Computed values

At the DFT (LDA) level, wurtzite AlSb(10-10) (11.3 Å thick film) shows an EA of 4.04 eV. In the lab, AlSb (zincblende, F-43m) shows an electron affinity of 3.65 eV.

At the PBEsol+D3 level, a 2D sheet of Janus SnSSe (1L) (remark: doubtful) shows an EA of 5.74 eV.

At the HSE06@PBE level, a 2D sheet of hexagonal GaS (4 layers thick) shows an EA of 3.68 eV.

At the DFT-PBEsol level, TiO2-II(001) (4.9 Å thick film) shows an EA of 4.51 eV. Experimentally, TiO2 (phase not stated) has an electron affinity of 4.1 eV.

At the PW91 level, GaTlSeTe(100) in P4/mbm, #127 (8.5 Å thick film) shows an EA of 4.66 eV.

At the rSCAN level, a 2D sheet of WSeTe in P-3m1, #164 (4 layers thick) shows an EA of 3.47 eV.

According to DFT-PBEsol, MnCdSeTe(11-20) in R3m, #160 (4.4 Å thick film) (remark: not the ground state) has an EA of 4.13 eV.

At the RPBE level, a 2D sheet of ZrSSe in P63mc, #186 (1L) shows an EA of 5.58 eV.

At the DFT (LDA) level, BiTlSeTe(11-20) in R3m, #160 (8.7 Å thick film) shows an EA of 4.05 eV.

According to DFT-r2SCAN, a 2D sheet of BP in P63/mmc, #194 (2 layers thick) has an EA of 4.67 eV.

At the DFT-PBEsol level, BiAgS(010) in Pnma, #62 (6.6 Å thick film) shows an EA of 4.38 eV.

At the r2SCAN+D3(BJ) level, a 2D sheet of Hf3Se5S in P31m, #157 (1L) shows an EA of 4.93 eV.